gas-phase dissociative electron attachment e⁻ + GeH2(NCMe) → GeH(NCMe)⁻ (as loosely held pieces) + H, NCMe: acetonitrile / B2GP-PLYP-D3(BJ)//ωB97X-D3(BJ) (remark: not checked against measurements) / thermodynamic energy threshold E$_{thr}$ at 0 K 2.00 eV